Calculated properties

Ta5NbMo6 (space group Immm) by DFT-r2SCAN -> hyperbolic bandwidth 0.00 eV, average interband ε₂ between 800 and 2500 nm 30
Ba2Au3Al (space group Pmm2) by DFT-r2SCAN -> hyperbolic bandwidth 0.00 eV, average interband ε₂ between 800 and 2500 nm 30
Ba<sub>2</sub>NiCu<sub>3</sub>Si<sub>2</sub> (space group P3m1, trigonal) by DFT-r2SCAN -> hyperbolic bandwidth 0.00 eV, average interband ε₂ between 800 and 2500 nm 21
triiron silicide (space group I4/mmm, tetragonal) by DFT-r2SCAN -> hyperbolic bandwidth 0.00 eV, average interband ε₂ between 800 and 2500 nm 49
Hf<sub>3</sub>SnN<sub>2</sub> (space group P6<sub>3</sub>/mmc, hexagonal) by DFT-r2SCAN -> hyperbolic bandwidth 0.00 eV, average interband ε₂ between 800 and 2500 nm 38
FeRh<sub>4</sub>AgGa<sub>2</sub> (space group P4/mmm, tetragonal) by DFT-r2SCAN -> hyperbolic bandwidth 0.00 eV, average interband ε₂ between 800 and 2500 nm 25
LaRhCuP<sub>2</sub> (space group I-4m2, tetragonal) by DFT-r2SCAN -> hyperbolic bandwidth 0.00 eV, average interband ε₂ between 800 and 2500 nm 26
Sr<sub>2</sub>IrIn<sub>2</sub> (space group C2/m, monoclinic) by DFT-r2SCAN -> hyperbolic bandwidth 0.00 eV, average interband ε₂ between 800 and 2500 nm 29
LaYPd<sub>5</sub>Ge<sub>2</sub> (space group P4/mmm, tetragonal) by DFT-r2SCAN -> hyperbolic bandwidth 0.00 eV, average interband ε₂ between 800 and 2500 nm 33
BaYPd<sub>8</sub>B<sub>2</sub> (space group P6/mmm, hexagonal) by DFT-r2SCAN -> hyperbolic bandwidth 0.00 eV, average interband ε₂ between 800 and 2500 nm 41
Ba<sub>2</sub>Bi<sub>4</sub>Sb (space group I4/mmm, tetragonal) by r2SCAN+rVV10 -> hyperbolic bandwidth 0.00 eV, average interband ε₂ between 800 and 2500 nm 38
YHfCu<sub>2</sub>Ga<sub>2</sub> (space group P-6m2, hexagonal) by DFT-r2SCAN -> hyperbolic bandwidth 0.00 eV, average interband ε₂ between 800 and 2500 nm 32